First-principles data

At the r2SCAN+SOC level, ordered ScBiTe0.25Se0.75 in #107 (remark: doubtful: it includes the strain energy of another functional's geometry) shows an enthalpy of mixing ΔH_mix from the P4/nmm end members ScBiTe and ScBiSe of 14.04 meV per atom. At the DFT-HSE06 level, ordered ScBiTe0.75Se0.25 in #107 (remark: doubtful: it includes the strain energy of another functional's geometry) shows an enthalpy of mixing ΔH_mix from the P4/nmm end members ScBiTe and ScBiSe of 13.53 meV per atom.